Calculated properties

[RPBE ΔSCF on r²SCAN+rVV10 geometries] adsorbate-free Ta(110), surface Ta atom (bonded to H and 10 Ta; level with the adsorbate-free surface's top heavy atom; one of 2 alike) beside reacted GaEt3 (split into C2H5Ga (on Ta), C2H5 (on Ta), C2H4 (on Ta) and H (on Ta)), coverage 0.81 per nm² (remark: its lab check passed, but had no case like this; other products may be lower): BE(Ta 4f7/2) relative to the Fermi edge with single-line experimental calibration = 21.98 eV, ΔBE(Ta 4f7/2) vs. the substrate peak = 0.41 eV